DFT results

the perovskite polymorph of LaAlO$_{3}$ (coherently strained (001) film, biaxial ε$_{∥}$ = -1%, I4/mcm symmetry, referred to pseudocubic axes with b ≥ a) was studied in PBEsol on r²SCAN+rVV10 geometries (remark: not checked against measurements), where its average BEC of La along a equals 4.38 e, its mean lanthanum dynamical effective charge along the b axis equals 4.38 e, its average Born effective charge of La along the c axis equals 4.60 e, its average BEC of Al along a equals 2.91 e, its mean aluminum dynamical effective charge along the b axis equals 2.91 e and its average Born effective charge of Al along the c axis equals 2.91 e.